First-principles data

crystal  symmetry  case  functional  remark  result
Rh<sub>2</sub>In<sub>2</sub>Sn intermetallic  No. 127  -  r2SCAN  -  electronic density of states near the Fermi level (within about 0.2 eV) 0.433 states/eV per atom
Sc5PdNi4  P4/mmm  (110) surface, 4.5 Å film  HSE06  -  electronic density of states near the Fermi level (within about 0.2 eV) 0.514 states/eV per atom
zirconium aluminum oxide Zr<sub>3</sub>Al<sub>2</sub>O  No. 213  (001) face, 3.7 Å thick layer  LDA  -  electronic density of states near the Fermi level (within about 0.2 eV) 1.093 states/eV per atom
Ti<sub>2</sub>V<sub>4</sub>W<sub>3</sub> intermetallic  No. 164  (11-20) face, 8.7 Å thick layer  r2SCAN  -  electronic density of states near the Fermi level (within about 0.2 eV) 1.385 states/eV per atom
Sc4Ni2GaGe4  C2/m  (110) surface, 11.4 Å film  HSE12s  -  electronic density of states near the Fermi level (within about 0.2 eV) 0.400 states/eV per atom
Ca<sub>5</sub>Ag intermetallic  No. 123  (110) face, 10.6 Å thick layer  r2SCAN  doubtful  electronic density of states near the Fermi level (within about 0.2 eV) 1.099 states/eV per atom
MnNi3  I4/mmm  (100) surface, 5.2 Å film  r2SCAN  not the ground state  electronic density of states near the Fermi level (within about 0.2 eV) 0.791 states/eV per atom; electron spin polarization in an energy window around E<sub>F</sub> -58.79 %; max. atomic spin moment m<sub>s</sub> 3.986 μ_B
MoAl intermetallic  -  thin (100)-oriented layer, slab thickness of about 8 Å  HSE06  -  electronic density of states near the Fermi level (within about 0.2 eV) 0.730 states/eV per atom
LaZrNbN3  P21/m  (100) surface, 11.2 Å film  r2SCAN  -  electronic density of states near the Fermi level (within about 0.2 eV) 0.384 states/eV per atom
MgIrZn2  I4/mmm  (100) surface, 3.8 Å film  r2SCAN+SOC  doubtful  electronic density of states near the Fermi level (within about 0.2 eV) 0.546 states/eV per atom
MgLa<sub>2</sub>Y intermetallic  No. 119  (100) face, 4.9 Å thick layer  r2SCAN+rVV10  -  electronic density of states near the Fermi level (within about 0.2 eV) 1.450 states/eV per atom
GdAl intermetallic  -  thin (110)-oriented layer, slab thickness of about 8 Å  PBEsol+SOC  -  electronic density of states near the Fermi level (within about 0.2 eV) 1.399 states/eV per atom; max. atomic spin moment m<sub>s</sub> 6.874 μ_B; largest magnitude of the atomic orbital moment μ<sub>L</sub> 0.107 μ_B
Hf2PdAu3  P4mm  -  HISS  -  electronic density of states near the Fermi level (within about 0.2 eV) 0.169 states/eV per atom
nickel zinc oxide Ni<sub>4</sub>ZnO<sub>5</sub>  No. 12  (100) face, 8.5 Å thick layer  PBEsol  not the ground state; doubtful: the cells may be in different spin or electronic states, so their differences needn't come from the stated change  electronic density of states near the Fermi level (within about 0.2 eV) 0.650 states/eV per atom
titanium palladium nitride Ti<sub>2</sub>PdN  No. 166  (11-20) face, 8.8 Å thick layer  r2SCAN+D3(BJ)  -  electronic density of states near the Fermi level (within about 0.2 eV) 0.571 states/eV per atom
scandium indium oxide Sc<sub>4</sub>In<sub>2</sub>O  No. 139  (001) face, 22.6 Å thick layer  r2SCAN+D3(BJ)-ATM  -  electronic density of states near the Fermi level (within about 0.2 eV) 0.469 states/eV per atom
Au<sub>3</sub>Ag intermetallic  No. 194  -  HSE06  -  electronic density of states near the Fermi level (within about 0.2 eV) 0.265 states/eV per atom
LaPdCuSn<sub>2</sub> intermetallic  No. 11  -  PBEsol  -  electronic density of states near the Fermi level (within about 0.2 eV) 0.466 states/eV per atom; G<sub>VRH</sub> 29.45 GPa; Hill-averaged Young's modulus 80.07 GPa; Poisson's ratio (Voigt–Reuss–Hill average) 0.360; polycrystalline P-wave velocity 3.991 km s⁻¹; polycrystalline transverse sound velocity 1.869 km s⁻¹
Sc<sub>2</sub>FeCo<sub>3</sub> intermetallic  No. 194  (10-10) face, 4.2 Å thick layer  HSE06  -  electronic density of states near the Fermi level (within about 0.2 eV) 0.322 states/eV per atom; electron spin polarization in an energy window around E<sub>F</sub> -8.84 %; max. atomic spin moment m<sub>s</sub> 2.935 μ_B
WSnS4  Pmmn  sheet, 3 layers  HISS  -  electronic density of states near the Fermi level (within about 0.2 eV) 0.176 states/eV per atom
thorium carbide ThC  -  thin (001)-oriented layer, thickness ≈ 8 Å, Zr substituted for the outermost Th  PBEsol+SOC  -  electronic density of states near the Fermi level (within about 0.2 eV) 0.666 states/eV per atom
LaYRuCu intermetallic  No. 216  -  HSEsol+SOC  -  electronic density of states near the Fermi level (within about 0.2 eV) 0.540 states/eV per atom; average Fermi velocity 5.562 10⁵ m/s
TaW<sub>2</sub>Mo intermetallic  No. 71  (010) face, 6.7 Å thick layer  vdW-DF3-opt1  -  electronic density of states near the Fermi level (within about 0.2 eV) 0.987 states/eV per atom
Ir<sub>2</sub>ZnGa intermetallic  No. 123  (110) face, 6.4 Å thick layer  TM  -  electronic density of states near the Fermi level (within about 0.2 eV) 0.652 states/eV per atom
HfNb<sub>2</sub>Sn intermetallic  No. 11  -  PBEsol  -  electronic density of states near the Fermi level (within about 0.2 eV) 0.847 states/eV per atom
tantalum tungsten molybdenum phosphide TaWMo<sub>2</sub>P<sub>4</sub>  No. 156  (11-20) face, 8.1 Å thick layer  r2SCAN+SOC  -  electronic density of states near the Fermi level (within about 0.2 eV) 0.733 states/eV per atom
barium aluminum germanide BaAl<sub>2</sub>Ge<sub>2</sub>  No. 139  (100) face, 6.4 Å thick layer  PBEsol  doubtful  electronic density of states near the Fermi level (within about 0.2 eV) 0.415 states/eV per atom
Mn<sub>6</sub>FeCo<sub>5</sub> intermetallic  No. 71  (001) face, 17.8 Å thick layer  PBEsol  -  electronic density of states near the Fermi level (within about 0.2 eV) 1.012 states/eV per atom; electron spin polarization in an energy window around E<sub>F</sub> 55.22 %; max. atomic spin moment m<sub>s</sub> 3.119 μ_B
lanthanum gallium silicide LaGa<sub>2</sub>Si<sub>2</sub>  No. 164  -  HSE06  -  electronic density of states near the Fermi level (within about 0.2 eV) 0.312 states/eV per atom
silver indium antimonide AgIn<sub>5</sub>Sb  No. 107  -  PBEsol  -  electronic density of states near the Fermi level (within about 0.2 eV) 0.472 states/eV per atom
PdNiSn intermetallic  No. 189  (10-10) face, 18.4 Å thick layer  PBEsol  -  electronic density of states near the Fermi level (within about 0.2 eV) 0.426 states/eV per atom
Ir<sub>8</sub>Rh intermetallic  No. 139  (100) face, 4.1 Å thick layer  r2SCAN  -  electronic density of states near the Fermi level (within about 0.2 eV) 1.752 states/eV per atom